Computed values

When wurtzite ZnO in P63mc is calculated with r²SCAN, the O–Zn distance to the 3 nearest Zn neighbors is 1.97 Å, the force constant k of the O–Zn stretch (3 nearest Zn atoms) is 6.0 eV/Å², the distance between O and its 4th closest Zn neighbour is 1.98 Å and the spring constant along the line from oxygen to the 4th closest zinc atom is 5.6 eV/Å².